DFT results

## orthorhombic HfSnO4 (space group Cmmm)
MACE-MPA-0 (machine-learned potential) results
E − E(R-3m): -134.0 meV per atom

## HfWO4 (space group Pmmm)
DFT (PBEsol) results
mean atomic volume: 12 Å3/atom

## orthorhombic InGaNSb (space group Pmm2)
PET-OMat-S (machine-learned potential) results
heat of formation: 0.1 eV per atom

## rhombohedral Li8VO6 (space group R-3), (0001) in-plane biaxial strain of +2.25%, no out-of-plane cell relaxation
DFT (PBEsol) results
remark: doubtful: the average over energy may be far from the value at the Fermi level itself, and can even change the other way
electronic DOS in a window of about ±0.4 eV centered on the Fermi energy: 0.243 states/eV per atom

## trigonal NiCoIn (space group P3m1)
DFT-LDA results
electronic DOS in a window of about ±0.2 eV centered on the Fermi energy: 1.250 states/eV per atom
electron spin polarization in an energy window around EF: -59.41 %
maximum spin magnetic moment on a single atom: 1.371 Bohr magnetons

## layered perovskite Na2La2Ti3O10
r2SCAN meta-GGA results
direction-averaged hole mass mh (harmonic mean): 1.542 m0

## monoclinic ordered Ni2Ge0.25Si0.75 (space group Pm)
r2SCAN meta-GGA results
remark: doubtful: it includes the strain energy of another functional's geometry
heat of formation: -0.5 eV per atom

## cubic TaSTe (space group F-43m)
DFT (PBE) results
remark: doubtful
electronic DOS in a window of about ±0.4 eV centered on the Fermi energy: 0.650 states/eV per atom